Computed values

C2INO (P-1, triclinic); rev-vdW-DF2; calculated energy gap 1.7 eV
HfIn2Nb3 (P1, triclinic); DFT-HSE06; calculated energy gap 0.0 eV
ordered Si0.5Ge0.5 (Pmma, orthorhombic); DFT-HSE06; calculated energy gap 0.9 eV; vs experimental value: Si0.5Ge0.5 (alloy, amorphous): optical gap = 1.43 eV (film, hydrogenated a-Si,Ge:H, about 50 at.% Ge, magnetron sputtered, Tauc plot)
CrMn3V2 (R-3m, rhombohedral); DFT (LDA); calculated energy gap 0.0 eV
Cs3TaO4 (Imm2); DFT-HSE06; calculated energy gap 4.7 eV
InSc2Te (R-3m, rhombohedral); DFT-HSE06; calculated energy gap 0.0 eV
Ca4Bi2O (I4/mmm); DFT-HSE06; calculated energy gap 1.5 eV
ScInAl2N4 (P3m1), -2% uniaxial strain along [0001]; PBE0; calculated energy gap 3.7 eV
ordered K0.25Cs0.75I (Cmmm, orthorhombic); CAM-B3LYP; calculated energy gap 7.6 eV
GaIn6P7 (R3, rhombohedral); DFT-r2SCAN; calculated energy gap 1.2 eV
C7H8O2Te (P-1, triclinic), at 1 GPa; HISS+SOC; calculated energy gap 2.9 eV
Ag3NiO6 (Cmmm, orthorhombic); AM05; calculated energy gap 0.0 eV
6H-zinc sulfide, +2% biaxial strain in the (10-10) plane; PBEsol0; calculated energy gap 3.6 eV; vs experimental value: unstrained ZnS (6H, P63mc): band gap = 3.84 eV
double perovskite CoFeLa2O6 (R-3, rhombohedral), -2.25% uniaxial strain along [0001], other dimensions held; DFT-HSE06; calculated energy gap 2.9 eV
Hg2GeSiAs4 (Fmm2); DFT-HSE06; calculated energy gap 0.0 eV
iron(III) selenide (R-3, rhombohedral), no spin; DFT-HSE06; calculated energy gap 0.0 eV